Computed values

HSE06@PBE predicts that a 2D sheet of SnSb2Te4 (bilayer, 0° twist, Te atop Sb) has an ionization potential (IP) of 4.74 eV. r2SCAN gives a sheet of AsSbSe2Te (two layers, turned 180°, Se over Te) (remark: doubtful) an ionization potential (IP) of 5.35 eV. LDA predicts that a 2D sheet of SiSSe (remark: doubtful) has an ionization potential (IP) of 6.04 eV. HSE06@PBE predicts that a 2D sheet of lead chloride (two stacked monolayers, same orientation, chlorine above deeper-lying chlorine) has an ionization potential (IP) of 7.93 eV.